First-principles data

compound; space group; system; functional; remark; result
Ti2VGa; F-43m, no. 216; (210)-oriented surface; r2SCAN; perhaps lowered by a distortion; surface energy 1.87 J/m²
Cs2MgTe2; P-4m2; (113) surface; r²SCAN+rVV10; -; surface energy 0.23 J/m²
Cd2SnAs2; P-3m1; (01-11) surface; r²SCAN+rVV10; -; work function 4.01 eV
V2ZnN; P6_3/mmc, no. 194; spin polarization neglected; r2SCAN; -; volume 11.5 Å³ per atom
PbSnSe3; Pnma; -; r²SCAN+rVV10; -; "density 7.09 g/cm³; energy above competing phases 110 meV/atom; cohesive energy 3.36 eV/atom"
Ag3Cu4O8; P-1, no. 2; -; r2SCAN; -; formation energy -0.47 eV per atom
CuMg3Ni2O6; Cm, no. 8; -; r²SCAN+U; -; "largest atomic moment 1.69 μB; magnetisation 0.00 T; lead of parallel spins over the best other order -44 meV per magnetic atom"
CuOsO3; R-3c, no. 167; -; r²SCAN+U; -; volume 10.3 Å³ per atom
FeSb2O4; P4_2/mbc, no. 135; -; r²SCAN+U+rVV10; -; net magnetic moment 0.00 μB per atom
WFeB; Pnma; (210) surface; r2SCAN; -; surface energy 3.10 J/m²
PtZnSi; F-43m, no. 216; -; r2SCAN; -; "shear modulus 14 GPa; Young's modulus 42 GPa"
Mg3V2O5; P2_1/m, no. 11; -; the RPA on the spins' coupling (on r²SCAN+U's orbitals); -; lead of parallel spins by the RPA -339 meV per magnetic atom
BaCr2RuO6; P2/m, no. 10; -; r²SCAN+U; -; formation energy -2.21 eV per atom
Mn3Se2S; Cmc2_1, no. 36; -; r²SCAN+rVV10; -; "largest atomic moment 4.15 μB; magnetisation 0.00 T; lead of parallel spins over the best other order -151 meV per magnetic atom"
InHfSbS5; Pnma, no. 62; -; r2SCAN; -; "density 5.26 g/cm³; energy above competing phases 34 meV/atom; cohesive energy 4.24 eV/atom"
Li3Fe4As4; P4mm, no. 99; double counting: fixed, kelvin: 600; PBEsol+DMFT at 600 K with a fixed double counting, paramagnetic; -; "paramagnet's gap by DMFT 0.0 eV; mass enhancement by DMFT 3.30; electronic heat capacity coefficient γ by DMFT, per formula unit 70.2 mJ/(mol K²); paramagnet's largest lasting local moment along one axis by DMFT 1.40 μB; largest instantaneous local moment along one axis by DMFT 2.18 μB"
Cu5MgO8; I-4m2, no. 119; -; r²SCAN+U; -; net magnetic moment 0.00 μB per atom
Ti2Cr2AlC3; P6_3/mmc, no. 194; (0001)-oriented surface; r2SCAN; -; surface energy 2.05 J/m²
FeSeF7; R3m, no. 160; -; r²SCAN+U+rVV10; -; formation energy -2.14 eV per atom
Cr8GaGe3C4; P-6m2, no. 187; -; r2SCAN; -; "density 6.65 g/cm³; energy above competing phases -1 meV/atom; cohesive energy 4.61 eV/atom; states at Fermi level 0.38 per eV per atom"
Nb2Mo2Mn8InAlSn2; P4/mmm, no. 123; -; r²SCAN+rVV10; -; "largest atomic moment 3.47 μB; magnetisation 1.01 T; size of the spin polarisation at Fermi level 34 %; lead of parallel spins over the best other order 46 meV per magnetic atom"
HfCrP; Pnma, no. 62; (013)-oriented surface; r2SCAN; -; work function 3.93 eV
Pd2S; Immm, no. 71; -; r²SCAN+rVV10; -; "density 8.72 g/cm³; energy above competing phases 280 meV/atom; cohesive energy 4.05 eV/atom; states at Fermi level 0.47 per eV per atom"
CoSe2; Pnma, no. 62; -; r2SCAN; the magnetic order is undecided; "largest atomic moment 0.43 μB; magnetisation 0.04 T; size of the spin polarisation at Fermi level 62 %; lead of parallel spins over the best other order 2 meV per magnetic atom"